Computed values

[DFT-r2SCAN] Ta3Ru [Fm-3m]: bulk elastic modulus = 239 GPa
[r2SCAN+U] nickelic oxide (Ni2O3) [R-3, No. 148]: shear modulus of elasticity = 107 GPa, Young's modulus = 275 GPa
[DFT-r2SCAN] MgZn4InAlO8 [P21/c]: V/N = 12 Å³ per atom
[DFT-HSE06] BeSiP2 [I-42d]: magnetization M = 0.0 Bohr magnetons per atom
[DFT-r2SCAN] Al6Ge4O15 [R3, No. 146], temperature: 300: r2SCAN-BTE phonon thermal conductivity at 300 K, maximised over all directions = 28.60 W m⁻¹ K⁻¹, mean κ_lat at 300 K with no phonon–isotope scattering (r2SCAN phonon BTE) = 24.90 W m⁻¹ K⁻¹, relative weight of four-phonon processes in the scattering of heat-conducting phonons at 300 K (r2SCAN Boltzmann transport) = 1.5 %, phonon mean-free-path at a normalised accumulated thermal conductivity of 0.5 at 300 K (Peierls–Boltzmann equation, r²SCAN) = 139.2 nm, BTE-calculated LTC along the a axis at 300 K using r2SCAN = 28.60 W m⁻¹ K⁻¹, BTE-calculated b-direction phonon thermal conductivity κ_ph at 300 K in r2SCAN = 28.60 W m⁻¹ K⁻¹
[DFT-r2SCAN] intermetallic MoGa5 [I4/m, No. 87]: heat of formation = -0.1 eV atom⁻¹
[r2SCAN+rVV10] chalcopyrite LiGaTe2 [I-42d]: calculated band-gap energy = 2.0 eV [observed: band gap = 2.41 eV (chalcopyrite, single crystal, 298 K)]
[DFT-r2SCAN] LiGaTiGeO6 [Cm]: static ε_r = 21
[r2SCAN's bands fitted to HSE06's (with spin-orbit coupling)] Sn3TeSe2 [Pnma, No. 62], temperature: 600, bands: hse06, carriers: electrons, doping: 19: E_g used (HSE06+SOC) = 0.77 eV
[r2SCAN+rVV10] thallium telluride (TlTe3) [Im-3m, No. 229]: ω_p,a = 7.23 eV, plasma frequency ω_p along b = 7.23 eV, plasma frequency for light polarized along c = 7.23 eV, highest Drude plasma frequency along any direction = 7.23 eV
[PBEsol, with HSE06's band energies] rhombohedral moly disulfide, carriers: electrons: n-type Seebeck coefficient magnitude predicted by that model for 10¹⁸ carriers/cm³ = 560 μV K⁻¹, conduction-band density-of-states mass from the HSE06 band structure = 2.63 m0
[DFT-HSE06] tantalum oxydichloride (TaOCl2) [C2/m, No. 12]: calculated band-gap energy = 1.8 eV
[DFT-HSE06] ThSnNSeI [P4/nmm, No. 129]: V/N = 30 Å³ per atom
[DFT-r2SCAN] manganese iron nickel boride (MnFeNi2B3) [Pnma, No. 62]: V/N = 9 Å³ per atom
[r2SCAN+rVV10] thallium yttrium telluride (TlYTe4) [P4/nbm, No. 125]: bulk elastic modulus = 37 GPa
[r2SCAN+rVV10] β-MnS [F-43m], (211) surface: E_surf = 1.0 J/m^2
[phonons alone in r2SCAN, at 300 K] Hf2TlC MAX phase: mean free path of conduction electrons at 300 K with the r2SCAN meta-GGA = 18.1 nm
[DFT-r2SCAN] cesium rubidium gold oxide (Cs5Rb4AuO) [Cmcm, No. 63] (remark: the magnetic order is undecided): maximum atomic magnetic moment μ_max = 0.05 Bohr magnetons, J_s = 0.00 T, absolute spin polarisation at the Fermi level = 9 %
[DFT-r2SCAN] beryllium silicide (Be2Si) [Fm-3m, No. 225]: V/N = 12 Å³ per atom
[DFT-HSE06] schafarzikite-type zinc antimonite: calculated min. direct gap = 3.66 eV
[r2SCAN+rVV10] potassium molybdenum oxide (KMoO3) [Pm-3m, No. 221]: spin polarization P of the electric current (P < 0 for minority spin) = 3 %, rms Fermi velocity = 7.55 10⁵ m/s, lowest intraband plasma frequency over all polarization directions = 5.14 eV, resistivity × mean free path (ρλ) = 14.0 10⁻¹⁶ Ω m², ρλ along the best axis = 14.0 10⁻¹⁶ Ω m², (ρλ)_max (worst axis) = 14.0 10⁻¹⁶ Ω m²
[r2SCAN+rVV10] Pb2S3 [C2/m], (20-3) surface: E_surf = 0.3 J/m^2
[DFT-r2SCAN] TlAgGeTe3 [P4/mcc, No. 124], (210)-oriented surface: E_surf = 0.2 J/m^2
[DFT-r2SCAN] hafnium zirconium nitride (Hf2ZrN2) [R3m, No. 160]: ρ_calc = 11.21 g/cm³, energy relative to competing phases = 12 meV/atom, atomization energy per atom = 7.20 eV atom⁻¹, density of states at the Fermi energy = 0.29 per eV per atom
[DD-RSH-CAM with spin-orbit coupling] Be2GeSiN4 [Pmn21, No. 31]: calculated excess of the smallest direct bandgap over the fundamental bandgap at the DD-RSH-CAM level = 0.00 eV
[r2SCAN+rVV10] ScSbS3 [R3m, No. 160]: shear modulus of elasticity = 24 GPa, Young's modulus = 59 GPa
[Boltzmann equation in r2SCAN] bismuth rhodium oxide (BiRhO3) [R3c, No. 161], temperature: 300: mean phonon thermal conductivity at 300 K calculated with the r2SCAN functional = 9.9 W m⁻¹ K⁻¹, smallest principal value of the lattice thermal conductivity tensor at 300 K from the Boltzmann transport equation with r²SCAN = 9.69 W m⁻¹ K⁻¹, ratio of maximum to minimum directional lattice thermal conductivity at 300 K from the Boltzmann transport equation with the r2SCAN functional = 1.07, r2SCAN BTE mode-averaged phonon linewidth normalized by frequency at 300 K = 1.97 %, fractional contribution of intermode tunnelling to κ_ph at T = 300 K from the phonon Boltzmann equation in r2SCAN = 3.09 %
[DFT-r2SCAN] yttrium titanium ruthenium oxide (YTiRuO6) [C2/m, No. 12]: bulk elastic modulus = 166 GPa
[r2SCAN+U] CuAmO2 [R-3m]: heat of formation = -2.3 eV atom⁻¹
[DFT-r2SCAN] CsK7Br2 [R-3m], (10-17) surface: E_surf = 0.1 J/m^2
[HSE06+D3] nickelous chloride (NiCl2) [P-3m1, No. 164]: wavenumber of the most intense Raman band calculated with HSE06 = 275 cm-1, HSE06 Raman efficiency of the most intense line above 50 cm⁻¹ = 168.8 10⁻⁹ per cm and steradian, HSE06 Raman efficiency summed over all non-longitudinal modes above 50 cm⁻¹ = 199.8 10⁻⁹ per cm and steradian, HSE06 area fraction of the strongest peak in the Raman spectrum = 84 %, ω_max(Γ) in HSE06 without LO-TO splitting = 286 cm-1
[DFT-r2SCAN] BaAlGe [P-6m2]: bulk elastic modulus = 48 GPa